Simulation summary

With SevenNet-0 (machine-learned potential), we obtain for Nb3WO8 (C2/m) (remark: doubtful: it relaxed to a cell whose proportions differ from the given one's by over 8%) a V/N of 12.4 Å^3/atom.